Simulation summary

At the PET-OMat-S+D3(BJ) (machine-learned potential) level, the (11-20) surface of MgCdZn3Te5 (R3m) (4.4 Å film) shows a surface energy γ of 0.37 J/m^2. At the r2SCAN+rVV10 level, V3RuRh4 (Amm2) (remark: doubtful: a missing or small moment may come from starting with too little spin, or none) shows a D(E) averaged from about 0.4 eV below to about 0.4 eV above EF of 0.954 states/eV per atom.